Calculated properties

unsupported (001) nanosheet comprising 8 cationic layers of m-Hf0.5Zr0.5O2 (P21/c), Hf and Zr in alternate planes, bare / HSE06 on r2SCAN+rVV10 geometries (remark: not checked against measurements; the k-mesh can miss a band edge) / electron affinity (from the bulk band edge, face with the higher vacuum level) 3.05 eV / electron affinity (from the bulk band edge, face with the lower vacuum level) 2.88 eV
hydroxylated α-cristobalite SiO2(101) (single silanols, 4.9 OH/nm²), band of the antisymmetric Si-O stretch of O bonded to two Si (mixed with the rock of CH3 bonded to N; one mode per cell) at the reacting site after the step O-H* + SiMe2(NMe2)2 → O-SiMe(NMe2)2* + CH4, 1.6 nm² cell / r2SCAN+rVV10 (remark: such values missed their lab check in r2SCAN+rVV10; the product may have lower forms) / harmonic wavenumber 1125 cm-1
β-ZrF4(100), reaction Zr* + 4 F* + Hacac(g) → Zr vacancy + ZrF3(acac)(g) + HF(g) at a top Zr atom (originally bonded to 6 F), 1.54 nm² cell / r2SCAN+rVV10 (remark: this method missed its lab check on which materials etch) / overall reaction energy per atom removed 3.22 eV
Ni(CO)3(ads) → Ni(CO)2(ads) + CO(ads) on mixed-terminated (Ni/Si) NiSi(111) / harmonic transition-state theory on optB88-vdW//rev-vdW-DF2 (remark: the same calculation in rev-vdW-DF2 missed its lab check on barriers) / log10 of the forward rate constant in s⁻¹ (200 °C) 12.5 / log10 of the forward rate constant in s⁻¹ (300 °C) 12.5 / log10 of the forward rate constant in s⁻¹ (400 °C) 12.5 / log10 of the backward rate constant in s⁻¹ (300 °C, per site at unit coverages) 8.9
post-reaction complex in the gas-phase reaction of Hf(CH3CH2NCH3)4 with SiH3OH to give Hf(CH3CH2NCH3)3(OSiH3) and CH3CH2NHCH3, singlet; second reactant: a molecular model of a lone silanol, in its smallest model; surface modeled: silica / PW6B95-D3(BJ)//ωB97X-D3(BJ) (remark: not checked against measurements) / enthalpy at 298 K relative to the separated reactants -152.8 kJ/mol
clean surface of InGaZnO4 in the amorphous phase, O atom (bonded to C) of intact adsorbed CO, coverage 0.86 per nm² / HSE06 ΔSCF on r2SCAN+rVV10 geometries (remark: not checked against measurements; one small patch, and a learned potential made the glass; a bond of the surface opens) / core-level O 1s binding-energy shift (relative to O bonded to C in gaseous CO) -6.09 eV
Al7ScN8 in Cm, No. 8, Y dopant on a Sc site (YSc), an ordered alloy, with the pure elements as reservoirs / r2SCAN with HSE06 band edges (remark: not checked against measurements) / formation energy with Fermi level in mid gap 1.50 eV / most stable charge with Fermi level in mid gap 0.00 e
wurtzite GaN in P63mc, interstitial Rh, net spin 1 μB at charge +2 and 2 μB at charge +1 / HSE (remark: such values missed their lab check) / emission width at 0 K (electron capture at charge +2) 0.43 eV / emission width at 0 K (hole capture at charge +1) 0.38 eV
SnF4 (001), reaction Sn* + 4 F* + 3 CH4(g) → Sn vacancy + SnF(CH3)3(g) + 3 HF(g) at a top Sn atom (originally bonded to 6 F), 1.65 nm² cell / rev-vdW-DF2//r2SCAN+rVV10 (remark: r2SCAN+rVV10 missed its lab check on which materials etch) / overall reaction energy per atom removed 5.19 eV
gas-phase dissociative electron attachment e⁻ + MoCl(PMe3)2 → MoCl(PMe3)⁻ + PMe3 / ωB97M-V//ωB97X-D3(BJ) (remark: not checked against measurements) / thermochemical threshold energy at 0 K 0.45 eV
substrate-free (010) film of beta-Ga2O3 (C2/m) made up of 3 cationic layers, indexed on a 12.2 × 3.0 × 5.8 Å cell, bare / r2SCAN+rVV10 (remark: not checked against measurements; the film left that phase as it relaxed, and what it became depends on the search) / effective coordination number in cation layer 1 (counted from the surface, mean of both faces) 3.7 / effective coordination number in cation layer 2 (counted from the surface, mean of both faces) 4.3
clean W(110), reaction HfCp(NMe2)3 → C11H22HfN3* + H* (by C-H scission; HfCp(NMe2)3 = (cyclopentadienyl)tris(dimethylamido)hafnium) at a full inhibitor layer of 2,2,6,6-tetramethyl-3,5-heptanedione (enol) (bound by Hthd → C11H19O2* + ½ H2; 1.3 per nm²), 1.48 nm² cell / optB88-vdW//r2SCAN+rVV10 (remark: not checked against measurements) / transition-state energy (relative to the separated reactants) 0.18 eV / activation barrier (from the adsorbed state) 1.11 eV / shift of the transition-state energy by the inhibitor (inhibited less uninhibited surface, each at its best site) 2.70 eV